At the transition-state theory on ωB97M-V//r2SCAN+rVV10 level, (cyclopentadienyl)tris(dimethylamido)zirconium adsorbed on a full inhibitor layer of butanethiol (bound by BuSH + OH* → C4H9S* + H2O; 3.3 per nm²), less one molecule per cell, on amorphous HfO₂ surface with an OH density of 6.7 nm⁻² (1.19 nm² supercell) (remark: not checked against measurements; one patch of a glass that a learned potential made; with estimated vibrations) shows an Arrhenius activation energy of molecular desorption at 250 °C of 1.02 eV, a 150 °C rate constant for desorption as the intact molecule, as log10(k/s⁻¹) of 6.9, a 250 °C rate constant for desorption as the intact molecule, as log10(k/s⁻¹) of 9.2 and a 350 °C rate constant for desorption as the intact molecule, as log10(k/s⁻¹) of 10.8.
At the transition-state theory on optB88-vdW//r2SCAN+rVV10 level, bis(ethylcyclopentadienyl)ruthenium adsorbed on a full inhibitor layer of phenol (bound by phenol → C6H5O* + ½ H2; 2.5 per nm²) on Ru (0001), bare (1.57 nm² supercell) (remark: not checked against measurements; with estimated vibrations) shows an Arrhenius activation energy of molecular desorption at 250 °C of 1.00 eV, a 150 °C rate constant for desorption as the intact molecule, as log10(k/s⁻¹) of 6.3, a 250 °C rate constant for desorption as the intact molecule, as log10(k/s⁻¹) of 8.6 and a 350 °C rate constant for desorption as the intact molecule, as log10(k/s⁻¹) of 10.2.